Simulation summary

crystal & space group & functional & remark & enthalpy of mixing ΔH_mix from the Fm-3m end members Cs2AgInBr6 and Cs2AgInCl6 [meV atom⁻¹] \\
\hline
Cs2AgInBr2Cl4 & I4/mmm & PBE+D3(BJ) & doubtful: the cell and its end members may not have kept one structure & 5.386 \\